Computed values

Compound & Space group & System & Theory & Remark & Result \\
\hline
BaPd$_2$As$_2$ & #139 & r2SCAN-optimized geometry & HSE06 + Boltzmann transport with a constant relaxation time & the same calculation in r2SCAN missed its lab check on Hall coefficients for a constant mean free path; a component's sign depends on the scattering that is assumed; so anisotropic that a polycrystal's value can lie far from the mean & ordinary weak-field Hall coefficient at 295 K (negative if electron-like) (field along a) 1.50 ×10⁻¹⁰ m³/C; ordinary weak-field Hall coefficient at 295 K (negative if electron-like) (field along c) 1.62 ×10⁻¹⁰ m³/C; ordinary weak-field Hall coefficient at 295 K (negative if electron-like) (averaged over directions) 1.54 ×10⁻¹⁰ m³/C \\
B19 AuCd & - & r2SCAN-relaxed structure, b < a < c & HSE06 + Boltzmann transport with a constant mean free path & the same calculation in r2SCAN missed its lab check; the mean Hall coefficient's sign depends on the scattering that is assumed & ordinary weak-field Hall coefficient at 295 K (negative if electron-like) (field along a) 0.665 ×10⁻¹⁰ m³/C; ordinary weak-field Hall coefficient at 295 K (negative if electron-like) (field along b) 0.161 ×10⁻¹⁰ m³/C; ordinary weak-field Hall coefficient at 295 K (negative if electron-like) (field along c) 0.471 ×10⁻¹⁰ m³/C; ordinary weak-field Hall coefficient at 295 K (negative if electron-like) (averaged over directions) 0.432 ×10⁻¹⁰ m³/C \\
CaRh$_6$As$_4$ & #187 & r2SCAN-optimized geometry & r2SCAN + Boltzmann transport with a constant mean free path & this method missed its lab check; the bands' parts of the mean Hall coefficient nearly cancel, so unequal scattering could change even its sign & ordinary weak-field Hall coefficient at 295 K (negative if electron-like) (field along a) -1.16 ×10⁻¹⁰ m³/C; ordinary weak-field Hall coefficient at 295 K (negative if electron-like) (field along c) 2.11 ×10⁻¹⁰ m³/C; ordinary weak-field Hall coefficient at 295 K (negative if electron-like) (averaged over directions) -0.068 ×10⁻¹⁰ m³/C \\
Ni$_3$In$_2$S$_2$ shandite & - & r2SCAN-optimized geometry & LAK + Boltzmann transport with a constant mean free path & the same calculation in r2SCAN missed its lab check; so anisotropic that a polycrystal's value can lie far from the mean & ordinary weak-field Hall coefficient at 295 K (negative if electron-like) (field along a) -2.73 ×10⁻¹⁰ m³/C; ordinary weak-field Hall coefficient at 295 K (negative if electron-like) (field along c) 2.62 ×10⁻¹⁰ m³/C; ordinary weak-field Hall coefficient at 295 K (negative if electron-like) (averaged over directions) -0.947 ×10⁻¹⁰ m³/C \\